Computed values

Within r2SCAN+rVV10, C_Se point defect in suspended monolayer 1T-ZrSe$_{2}$ (remark: one charge is never the lowest in HSE06 (negative U); such values missed their lab check) is found to have a transition level ε(2+/+) measured from the VBM of -0.02 eV, a transition level ε(2+/+) measured down from the CBM of 0.86 eV and an absolute (+2/+1) transition level (vacuum level = 0) of -6.01 eV.
wurtzite AlN with Mg on 8.33% of the cation sites and Si on 8.33% of the cation sites (stress-free, one quasi-random Al40Mg4Si4N48 cell, uniform polarization reversal through the layered hexagonal structure) was studied in r2SCAN+rVV10 (remark: this method missed its lab check; real films switch at far lower fields), where its homogeneous-switching coercive field from the path's steepest slope, forward equals 31.3 MV/cm and its intrinsic coercive field for backward switching, from the steepest slope of the energy path equals 31.4 MV/cm.
An O atom (bonded to 2 In and 2 Zn at 2.05 to 2.26 Å) in a-InGaZnO (In:Ga:Zn = 5:1:6) (defect-free quenched configuration #3) was studied in r2SCAN (remark: such values missed their lab check; a learned potential made the glass), where its ¹⁷O C_Q equals -3.55 MHz and its asymmetry parameter η of the electric field gradient tensor equals 0.28.
Within r2SCAN+rVV10, a surface Mo atom (bonded to 2 O and 10 Mo, and to Cl of the adsorbate; 1.1 Å below the adsorbate-free surface's top heavy atom) beside intact adsorbed TiCl4 on half-monolayer (2×1) phase of O in triply coordinated sites on Mo(110) (coverage 0.89 × 10¹⁴ cm⁻²) (remark: partly dissociated, with a bond stretched by over 18%; at best metastable, as a reacted form is lower) is found to have a shortest Mo–O bond length of 2.04 Å, a maximum Mo–O bond length of 2.06 Å, a min. Mo-Mo bond distance of 2.63 Å, a largest bonded Mo–Mo distance of 3.15 Å and a surface–adsorbate Mo–Cl bond length of 2.86 Å.
B trapped at a vacancy of Al in CoAl [Pm-3m] (B next to 8 Co and 6 Al, including the vacancy's formation, B taken from B2H6 with release of H2, removed Al referred to the pure element) was studied in r2SCAN+rVV10 on rescaled r2SCAN geometries (remark: not checked against measurements; run without spin, though r2SCAN would give the crystal moments), where its solution energy E$_{sol}$ excluding zero-point energy equals 2.25 eV and its ZPE-corrected solution energy (ZPE from r2SCAN) equals 1.84 eV.
Within HSE06, a Ni$_\text{Ge}$ center in zinc-blende GeSi (remark: less sure for a partly filled d or f shell; this method missed its lab check) is found to have a transition level ε(0/−) measured from the VBM of 0.40 eV and a transition level ε(0/−) measured down from the CBM of 0.69 eV.
zinc and silicon co-doped AlN, hexagonal BN-like polymorph with planarity enforced, 8.33% and 8.33% of cation sites respectively (wz (0001) in-plane lattice, ε$_{∥}$ = +2%, 1 SQS, Al$_{40}$Zn$_{4}$Si$_{4}$N$_{48}$) was studied in HSE06 on r2SCAN+rVV10 geometries (remark: not checked against measurements), where its relative energy with respect to the wurtzite film equals 314.4 meV per formula unit.
Within harmonic transition-state theory on optB88-vdW//rev-vdW-DF2, the reaction W(CH2)* → W* + CH2* on W(110) (remark: the same calculation in rev-vdW-DF2 missed its lab check on barriers) is found to have a log10 k$_{f}$(200 °C) in s⁻¹ of 10.5, a log10 k$_{f}$(300 °C) in s⁻¹ of 10.9, a log10 k$_{f}$(400 °C) in s⁻¹ of 11.2 and a log10 of the reverse rate constant in s⁻¹ at 300 °C, per site at unit coverages of 7.5.
CH$_{3}$CH$_{2}$CH$_{2}$(a) → CH$_{3}$CHCH$_{2}$(a) + H(a) on the Ru(10-11) facet was studied in r2SCAN+rVV10//rev-vdW-DF2 (remark: not checked against measurements), where its reaction energy E$_{rxn}$, non-interacting separate adsorbates equals -0.56 eV.
H$_\text{i}$ migration in ZrSi$_{2}$ [Cmcm] (without tunneling correction, parallel to [100] (fastest direction), H$_{2}$ pressure of 1 bar, dilute-solution approximation, ignoring compound precipitation) was studied in PBEsol + harmonic transition-state theory on rescaled r2SCAN geometries and vibrations (remark: not checked against measurements), where its base-10 logarithm of the permeability in atoms per meter per second at 100 °C equals 4.1, its base-10 logarithm of the permeability in atoms per meter per second at 400 °C equals 10.9 and its base-10 logarithm of the permeability in atoms per meter per second at 800 °C equals 14.1.
gaseous AsMe (name: methylarsenic) was studied in binary-encounter-Bethe (BEB) theory on Hartree-Fock orbitals with an ωB97M-V threshold (remark: not checked against measurements), where its maximum total EI cross section equals 7.42 Å² and its electron energy at the ionization cross section maximum equals 59 eV.
the reaction CHCHC* → CHC* + CH* on N/Ti-terminated TiN(100) was studied in optB88-vdW//rev-vdW-DF2 (remark: the same calculation in rev-vdW-DF2 missed its lab check), where its activation barrier relative to the adsorbed reactant equals 1.79 eV.
The coherent twin boundary with (111) as the twin plane in BN [F-43m] (rotation twin) was studied in HSE06 on r2SCAN geometries, where its fault-induced potential step ΔV (electron potential energy), crossing towards the cation face equals 0.044 eV.
Within r2SCAN, a Zn atom (bonded to 4 O; 3.88 Å from the defect) at interstitial H (charge -1; as a hydroxyl; nearest metals Zn at 2.5 Å, Zn at 2.5 Å, Ga at 2.7 Å, In at 2.9 Å and Ga at 3.0 Å) in amorphous InGaZnO4 (remark: not checked against measurements; a learned potential made the glass; it may ionize in a larger cell; metals trap two of the electrons, and in HSE06 such forms are almost never as stable as charge +1; without the cell's charged background, about 0.2 eV higher per unit of positive charge; with the core hole its sign may differ) is found to have an initial-state chemical shift of the Zn 1s binding energy from its mean in the defect-free film of -0.11 eV and a Zn 1s binding energy shift without final-state effects, relative to the same atom in the absence of the defect of -0.02 eV.
An O atom (bonded to 2 Ga and 2 Zn; 2.84 Å from the defect) at interstitial H (charge +1; as a hydroxyl; nearest metals Zn at 2.4 Å, Ga at 2.6 Å, Ga at 2.6 Å, Zn at 2.8 Å and Zn at 2.8 Å) in amorphous gallium-zinc oxide (5:1 Ga:Zn) was studied in r2SCAN (remark: such values missed their lab check; a learned potential made the glass), where its ¹⁷O C_Q equals 3.14 MHz and its asymmetry parameter η of the electric field gradient tensor equals 0.31.
gaseous CrF3 was studied in ωB97M-V//PBE0-D3(BJ), where its spin multiplicity 2S+1 of the electronic ground state equals 4.